Computed values

## Zn5Cu4Ba2 (space group C2/m), (100) face, 15.3 Å slab
r2SCAN+SOC results
remark: doubtful: it includes the strain energy of another functional's geometry
surface energy: 1.0 J/m²

## Ni5Pt2Mn3 (space group Pmmm), (110) face, 4.2 Å slab
DFT-PBEsol results
net magnetic moment: 1.5 μB per atom

## GaPdCaSr (space group Amm2)
DFT (r2SCAN) results
volume: 28 Å³ per atom

## CuPdHf, (110) film, ≈7 Å thick, Cu → Mn substitution at the outermost Cu sites
DFT (r2SCAN) results
work function: 4.5 eV